Computed values

Crystal	Symmetry	Case	Theory	Remark	Result
AgCu2Al2	R3m, #160	-	PET-OMat-S (machine-learned potential)	-	shear modulus (Hill average) 30.47 GPa; Young's modulus (Hill average) 83.48 GPa; elastic constant C11 144.9 GPa; elastic constant C12 99.99 GPa; elastic constant C13 66.03 GPa; elastic constant C33 213.0 GPa
InAlP2	P-4m2	-	rVV10	-	shear modulus (Hill average) 37.67 GPa; Young's modulus (Hill average) 95.78 GPa; elastic constant C11 128.9 GPa; elastic constant C12 28.89 GPa; elastic constant C13 52.86 GPa
Cs3NbO8	I-42m, #121	-	MACE-MPA-0 (machine-learned potential)	-	shear modulus (Hill average) 12.35 GPa; Young's modulus (Hill average) 32.74 GPa; elastic constant C11 58.53 GPa; elastic constant C12 20.75 GPa; elastic constant C13 17.94 GPa; elastic constant C33 52.18 GPa
Mg3SeTe2	Imm2	-	SevenNet-0 (machine-learned potential)	-	shear modulus (Hill average) 13.05 GPa; Young's modulus (Hill average) 35.10 GPa
WMoTiSi3	Amm2, #38	-	MACE-MPA-0 (machine-learned potential)	-	shear modulus (Hill average) 110.5 GPa; Young's modulus (Hill average) 283.8 GPa; Poisson's ratio (Hill average) 0.284; longitudinal speed of sound in a polycrystal 6.759 km/s; transverse speed of sound in a polycrystal 3.711 km/s; elastic Debye temperature 508.5 K
PtPdSi	I-4m2, #119	-	PET-OMat-S (machine-learned potential)	doubtful	shear modulus (Hill average) 34.53 GPa; Young's modulus (Hill average) 97.11 GPa; elastic constant C11 224.3 GPa; elastic constant C12 136.2 GPa; elastic constant C13 155.7 GPa; elastic constant C33 208.1 GPa
LiPt7	Fm-3m, #225	-	GFN1-xTB (tight binding)	-	shear modulus (Hill average) 24.81 GPa; Young's modulus (Hill average) 71.10 GPa; elastic constant C11 212.7 GPa; elastic constant C12 158.7 GPa; elastic constant C44 23.46 GPa; Poisson's ratio (Hill average) 0.433
Nb4C3N	Pm-3m	on the lattice of Zr4C3N	PET-OMat-S (machine-learned potential)	-	shear modulus (Hill average) 110.6 GPa; Young's modulus (Hill average) 269.1 GPa; elastic constant C11 309.6 GPa; elastic constant C12 82.44 GPa; elastic constant C44 108.7 GPa
Hg6S5Te	P3m1, #156	-	MACE-MPA-0 (machine-learned potential)	-	shear modulus (Hill average) 13.39 GPa; Young's modulus (Hill average) 36.43 GPa; elastic constant C11 60.81 GPa; elastic constant C12 35.36 GPa; elastic constant C13 31.27 GPa; elastic constant C33 72.94 GPa
In2AlGaSb2As2	Fmm2	-	MACE-MPA-0 (machine-learned potential)	-	shear modulus (Hill average) 22.32 GPa; Young's modulus (Hill average) 58.24 GPa; Poisson's ratio (Hill average) 0.304; Vickers hardness (empirical estimate) 3.371 GPa; longitudinal speed of sound in a polycrystal 3.969 km/s; transverse speed of sound in a polycrystal 2.104 km/s
Zr6CN5	P2/m, #10	-	PET-OMat-S (machine-learned potential)	-	shear modulus (Hill average) 138.0 GPa; Young's modulus (Hill average) 345.8 GPa; Poisson's ratio (Hill average) 0.252; longitudinal speed of sound in a polycrystal 7.671 km/s; transverse speed of sound in a polycrystal 4.415 km/s; elastic Debye temperature 632.4 K
ordered Zr0.25Ti1.75N	Cm, #8	-	GFN1-xTB (tight binding)	doubtful: it relaxed to a cell whose proportions differ from the given one's by over 8%	shear modulus (Hill average) 84.63 GPa; Young's modulus (Hill average) 220.8 GPa
In2GaAlP4	P-42m, #111	-	MACE-MPA-0 (machine-learned potential)	-	shear modulus (Hill average) 38.14 GPa; Young's modulus (Hill average) 98.87 GPa; elastic constant C11 115.7 GPa; elastic constant C12 63.12 GPa; elastic constant C13 63.88 GPa; elastic constant C33 114.9 GPa
Sc2AlN3	C2/m, #12	-	PET-MAD-S 1.6 (machine-learned potential)	-	shear modulus (Hill average) 169.5 GPa; Young's modulus (Hill average) 399.4 GPa
cubic RbPbBr3	-	-	MACE-MPA-0 (machine-learned potential)	-	shear modulus (Hill average) 7.03 GPa; Young's modulus (Hill average) 18.88 GPa; elastic constant C11 43.71 GPa; elastic constant C12 8.28 GPa; elastic constant C44 3.35 GPa; Poisson's ratio (Hill average) 0.343
ordered Sn0.5Si0.5O2	Imm2, #44	-	rigid-ion Morse (force field)	-	shear modulus (Hill average) 16.56 GPa; Young's modulus (Hill average) 46.62 GPa